Computed values

compound  symmetry  case  theory  remark  result
MnRbTe2  #119  (112) slab  r²SCAN  -  surface energy per unit area 0.1 J m-2
gamma-dimagnesium silicate  -  -  DD-r2SCANH  -  excess of the smallest direct bandgap over the fundamental bandgap at the DD-r2SCANH level 0.02 eV
CsAsCl4  #4  -  r²SCAN  -  V/N 34 Å3/atom
CaY2O4  Fd-3m  -  r²SCAN  -  κL along a at 300 K (BTE, r2SCAN) 16.72 W/mK; lattice thermal conductivity along the b axis at 300 K (BTE, r2SCAN) 16.72 W/mK; r2SCAN BTE lattice thermal conductivity along c at 300 K 16.72 W/mK; Λ at κ_cum/κL = 0.5 (r2SCAN phonon BTE, 300 K) 129.4 nm; lattice contribution to the thermal conductivity at 300 K (directional average, single isotope per element, r2SCAN + BTE) 16.76 W/mK; fractional four-phonon contribution to the inverse lifetime of heat-carrying phonons at 300 K from Boltzmann transport theory at the r2SCAN level 3.6 %
IrY3O7  #63  -  r²SCAN  -  max. atomic moment 0.86 μ_B; saturation magnetic polarisation Js 0.00 T; energy change from FM to the most stable non-FM ordering -29 meV per magnetic atom
CoTc3  #194  -  r²SCAN  -  calculated density 11.14 g/cc; energy above the convex hull of competing phases -2 meV atom⁻¹; cohesive energy (E_coh) 5.88 eV atom⁻¹; electronic DOS g(EF) 0.78 per eV per atom
GaMgAgTe3  #8  temperature: 600, bands: hse06, doping: 19  Boltzmann transport at a constant relaxation time (r2SCAN's bands fitted to HSE06's, with spin-orbit coupling)  -  thermoelectric power from the band structure alone for 10¹⁹ holes/cm³ at 600 K 387 μV/K; m*_cond (10¹⁹ holes/cm³, 600 K) 0.53 m₀; p-type complexity factor Nv*K* at 600 K and p = 10¹⁹ cm⁻³ 2.6; power factor S²σ at optimal hole doping at 600 K for a relaxation time of 10 fs 20.7 μW/(cm K²); (S²σ)_max for hole doping along the highest-PF axis (CRTA, τ = 10 fs, T = 600 K) 52.3 μW/(cm K²); peak σS² along the most favourable axis relative to σS² along the least favourable axis at equal p-type doping (600 K) 72.0
Y2SbSe  #166  -  r²SCAN  -  calculated density 5.85 g/cc; cohesive energy (E_coh) 5.04 eV atom⁻¹; electronic DOS g(EF) 0.372 per eV per atom
Ho2SeS2  #70  -  HSE  4f levels left out  calculated bandgap 2.3 eV
Cu2CdSiTeS3  Cm  -  strained cells' levels (r2SCAN, without spin-orbit coupling)  -  valence-band deformation potential 1.4 eV
CrTiO4(SO4)  P3  -  Meep, on r2SCAN+U with the gap of HSE06  -  wire-grid extinction ratio (ER) at λ = 365 nm 2.3 dB; pass-axis transmittance of the wire grid at 365 nm 92 %
Sc2GeO2  I4/mmm  -  r2SCAN+rVV10, for the best-conducting or the mean polarisation  -  lowest plasmon energy for the electric field along the most conductive direction or averaged over directions 2.20 eV
MnK4Br6  #167  (10-11) slab  r²SCAN  -  surface energy per unit area 0.2 J m-2
FeMg3Sc4  #123  -  r²SCAN  -  E_f 0.0 eV atom⁻¹
IrNa4O4  #87  -  r²SCAN  -  calculated density 4.87 g/cc; energy above the convex hull of competing phases -36 meV atom⁻¹; cohesive energy (E_coh) 3.97 eV atom⁻¹
ordered In0.5Al0.5Te  #140  -  a calculation of effective masses (r2SCAN on HSE06's structure, without spin-orbit coupling)  -  m*_DOS,e 0.39 m₀; valence-band DOS effective mass 0.74 m₀; direction-averaged hole mass 0.36 m₀; minimum energy separation to the next conduction band for states near the CBM 1.86 eV; lightest principal electron mass 0.39 m₀; largest principal value of the conduction-band effective mass tensor 0.40 m₀